amorphous phase of InGaZnO4 (3 K/ps quench), H atom (neighbours Zn at 1.60 Å (which has 3 O), Ga at 1.97 Å (4 O), Zn at 2.24 Å (4 O); nearest O at 2.25 and 2.48 Å) at interstitial H (charge -1; as H on metal; nearest metals Zn at 1.6 Å, Ga at 2.0 Å, Zn at 2.2 Å, Zn at 2.8 Å and Ga at 2.9 Å) / r²SCAN (remark: such values missed their lab check, which had only other elements; a learned potential made the glass; usually not the lowest form at this charge) / ²H quadrupole coupling C_Q (eQV_zz/h) 0.072 MHz / quadrupolar asymmetry 0.17